Calculated properties

* NO adsorbate on the Al/Ru-terminated RuAl(110) facet: detailed balance with unit sticking on RPBE//rev-vdW-DF2 (remark: the same calculation in rev-vdW-DF2 missed its lab check on binding energies) log10 k_des (s⁻¹) at 200 °C -8.9, log10 k_des (s⁻¹) at 300 °C -4.6, log10 k_des (s⁻¹) at 400 °C -1.6
* Al(CH3)I2 on the (101) face of Al/Cu-terminated θ-CuAl2: detailed balance with unit sticking on RPBE//rev-vdW-DF2 (remark: the same calculation in rev-vdW-DF2 missed its lab check on binding energies; some starts fell apart, so it may be short-lived) log10 k_des (s⁻¹) at 200 °C 10.4, log10 k_des (s⁻¹) at 300 °C 11.5, log10 k_des (s⁻¹) at 400 °C 12.3